When cubic intermetallic MgTaRuCo (F-43m) is calculated with HSE06, the electronic density of states near the Fermi level (within about 0.4 eV) is 0.121 states/eV per atom.